Simulation summary

Compound; Symmetry; Theory; Result
KAgBeF4; I-4; HSE06 hybrid DFT; calculated band gap 4.81 eV
IrPd6Pt9P2; Cm; r2SCAN, from the optical spectrum; Drude plasma frequency 2.64 eV
Ba2SnH6; R-3m; r2SCAN meta-GGA; E_f -0.14 eV atom⁻¹
SrIrPb3; I4mm; anisotropic Eliashberg theory in PBEsol; anisotropic Eliashberg T_c 0.2 K